Simulation summary

cubic yttria, hydrogen interstitial defect (H$_\text{i}$), charge 0, spin 1/2, about C3 symmetry, nucleus: Y with 6 O at 2.25 to 2.33 Å, 4.2 Å from the atom with the most spin, mean of 3 alike by hybrid DFT (HSE06) (remark: this charge is never the stable one; the isotropic part lacks core polarization) → ⁸⁹Y Fermi contact coupling a$_{iso}$ -0.33 MHz, Y-89 axial HFCC b (A∥ = a$_{iso}$ + 2b) -0.12 MHz